Calculated properties

compound & space group & system & functional & minimum optical phonon frequency ω$_{min}$ at the Γ point (imaginary modes negative) [1/cm] \\
\hline
FeBO$_3$ (iron borate) & R-3c, No. 167 & using the ScBO$_3$ cell parameters & CHGNet 0.3.0 (machine-learned potential) & -78.02 \\
ordered ZnS$_{0.5}$Se$_{0.5}$ & P3m1, No. 156 & at p = 3 GPa & PBE & 43.84 \\
CsCl-type cobalt aluminide & - & +1.5% strain applied along the [111] axis & EAM (force field) & 343.1 \\
AlB$_3$N$_2$P$_2$ & P3m1, No. 156 & - & GFN1-xTB (tight binding) & -41.42 \\
rhombohedral molybdenum disulfide & - & +0.75% biaxial strain parallel to (0001) & SevenNet-l3i5+D3(BJ) (machine-learned potential) & 248.3 \\
MnCaSe$_2$ & I4$_1$/amd, No. 141 & - & PBE & 61.44 \\
MgSiO$_3$ (magnesium metasilicate) & C2/m, No. 12 & +0.75% strain applied along the [010] axis & rigid-ion Morse (force field) & 152.6 \\
ZrHf$_2$SSe$_5$ & P3m1, No. 156 & -0.8% biaxial strain parallel to (0001) & MACE-MPA-0+D3(BJ) (machine-learned potential) & 18.23 \\
cubic perovskite YAlO3 & Pm-3m & - & PBEsol & -87.97 \\
ordered Si$_{0.5}$Ge$_{0.25}$Sn$_{0.25}$ & P-4m2, No. 115 & - & PET-MAD-S 1.6 (machine-learned potential) & 86.46 \\
Al$_3$Ti$_4$C$_6$ & P6$_3$/mmc, No. 194 & - & MACE-MPA-0 (machine-learned potential) & 53.03 \\
PtS & P42/mmc & - & PBE & 104.3 \\
rock-salt lead selenide & Fm-3m, No. 225 & +2% strain applied along the [110] axis & rev-vdW-DF2 & 34.01 \\
hexagonal close-packed lithium & - & +3.6% biaxial strain parallel to (11-20) & SevenNet-l3i5 (machine-learned potential) & 70.08 \\
ZnHgSeTe & R3m, No. 160 & -1% biaxial strain parallel to (10-10) & Stillinger-Weber (force field) & 57.23 \\
Sc$_2$BN$_3$ & P-3m1, No. 164 & - & PBE & -519.2 \\
HfZrPb$_2$O$_6$ & I4mm, No. 107 & - & MACE-MPA-0 (machine-learned potential) & -65.80 \\
AlSc$_2$Cu$_3$O$_6$ & C2/m, No. 12 & - & SevenNet-0 (machine-learned potential) & 33.28 \\
GeY2S4 & I-4m2 & - & PET-OMat-S (machine-learned potential) & -117.3 \\
CaSi$_2$ (calcium disilicide) & P4$_1$32, No. 213 & - & r2SCAN & 60.29 \\
NbZrPb$_2$O$_6$ & P4/mmm, No. 123 & - & SevenNet-0 (machine-learned potential) & -106.8 \\
BaPO$_2$I & Cmcm, No. 63 & - & SevenNet-0 (machine-learned potential) & -441.3 \\
BiSbSe$_3$ & - & 2D sheet & PET-MAD-S 1.6+D3(BJ) (machine-learned potential) & 42.53 \\
SrSnO3 & Pm-3m & at 20 GPa & PBEsol & 119.5 \\